Task: estimate the r2SCAN result for orthorhombic MnU2N3 in Immm, No. 71.
Answer: Mn-site Vzz -4.18 ×10²¹ V/m², EFG asymmetry parameter η at the Mn site 0.22, absolute value of eQV_zz/h at the manganese nucleus 33.3 MHz and highest ν_NQR(Mn) 9.90 MHz